Computed values

- TaCuAu [P-6m2]: r²SCAN mean Bader basin volume (Ta) 14.3 Å³, mean Bader basin volume (Cu) 12.8 Å³, mean Bader basin volume (Au) 18.9 Å³
- tetragonal Pu4NaCl10 [I4/m]: r2SCAN+U mean Bader basin volume (Na) 10.0 Å³, mean Bader basin volume (Pu) 22.8 Å³, mean Bader basin volume (Cl) 29.7 Å³
- monoclinic BaNaBS3 [C2/m]: r²SCAN mean Bader basin volume (Na) 8.9 Å³, mean Bader basin volume (Ba) 27.5 Å³, mean Bader basin volume (B) 4.5 Å³, mean Bader basin volume (S) 32.5 Å³
- PdGaAl [F-43m]: r²SCAN mean Bader basin volume (Pd) 26.4 Å³, mean Bader basin volume (Ga) 16.4 Å³, mean Bader basin volume (Al) 8.6 Å³
- tetragonal CuFeHfSc [P4mm]: r²SCAN mean Bader basin volume (Sc) 11.4 Å³, mean Bader basin volume (Hf) 14.8 Å³, mean Bader basin volume (Fe) 19.3 Å³, mean Bader basin volume (Cu) 20.0 Å³
- ZrPd5Sb [P4/mmm]: r²SCAN mean Bader basin volume (Zr) 12.5 Å³, mean Bader basin volume (Pd) 17.9 Å³, mean Bader basin volume (Sb) 20.2 Å³
- triclinic FeCs2Br4 [P-1]: r2SCAN+U+rVV10 mean Bader basin volume (Cs) 39.2 Å³, mean Bader basin volume (Fe) 14.3 Å³, mean Bader basin volume (Br) 42.4 Å³
- monoclinic Ba2TlKF8 [P2/m]: r²SCAN mean Bader basin volume (K) 19.6 Å³, mean Bader basin volume (Tl) 15.1 Å³, mean Bader basin volume (Ba) 24.3 Å³, mean Bader basin volume (F) 15.9 Å³
- monoclinic MgAg2P2S6 [C2/c]: r²SCAN mean Bader basin volume (Ag) 21.9 Å³, mean Bader basin volume (Mg) 5.9 Å³, mean Bader basin volume (P) 11.4 Å³, mean Bader basin volume (S) 27.4 Å³
- CrRh3 [Pm-3m]: r²SCAN mean Bader basin volume (Cr) 9.6 Å³, mean Bader basin volume (Rh) 14.9 Å³
- orthorhombic Zn3AuCa4 [Pmm2]: r²SCAN mean Bader basin volume (Ca) 16.5 Å³, mean Bader basin volume (Au) 39.2 Å³, mean Bader basin volume (Zn) 34.1 Å³
- monoclinic Fe2O5Te [P21/c]: r2SCAN+U mean Bader basin volume (Fe) 7.7 Å³, mean Bader basin volume (Te) 18.2 Å³, mean Bader basin volume (O) 13.4 Å³